Simulation summary

1. TiMo2ReS8 in Pmm2, -1% biaxial strain in the (010) plane: PBE+D3(BJ) longest Re bond length in the first coordination shell 2.391 Å, relative change in the (010) interplanar spacing 0.142 %
2. Pt1 Re2 Ru1 Si2 in Pmn21, +1.6% isotropic strain within the (010) plane: PBEsol longest Re bond length in the first coordination shell 2.573 Å
3. Re1 Sb4 in P-1, +1% isotropic strain within the (100) plane: PBEsol longest Re bond length in the first coordination shell 2.738 Å, relative change in the (100) interplanar spacing -0.609 %
4. Mo1 Re1 S2 Te2 in Imm2, +2% isotropic strain within the (010) plane: r2SCAN longest Re bond length in the first coordination shell 2.351 Å, relative change in the (010) interplanar spacing -1.834 %
5. Re1 Si1 Ta1 in Ima2, +1% isotropic strain within the (100) plane: r2SCAN (remark: doubtful: a label or description may not fit the structure that was computed) longest Re bond length in the first coordination shell 3.026 Å
6. Re3B in Cmcm, -1.6% uniaxial strain along [100]: PBE longest Re bond length in the first coordination shell 2.242 Å, average Poisson strain 0.523 %
7. Mo1 Re1 S8 W2 in Pmm2: PBE+D3(BJ) longest Re bond length in the first coordination shell 2.404 Å
8. Re1 Ru2 Si2 Y1 in Cmmm: PBE longest Re bond length in the first coordination shell 2.717 Å
9. Mo3ReS8 in Imm2, at 1 GPa: PBE+D3(BJ) longest Re bond length in the first coordination shell 2.401 Å, change in cell volume -1.856 %
10. Re1 Se4 Sn1 in P2/m, under an applied pressure of 1 GPa: rev-vdW-DF2 longest Re bond length in the first coordination shell 2.541 Å, change in cell volume -3.405 %
11. Re1 S4 Zn1 in P2/m, under an applied pressure of 12 GPa: PBEsol longest Re bond length in the first coordination shell 2.318 Å, change in cell volume -8.017 %
12. Nb2 Re1 V1 in P2/m, uniaxially strained by +1% along [010]: PBEsol longest Re bond length in the first coordination shell 2.740 Å, average Poisson strain -0.350 %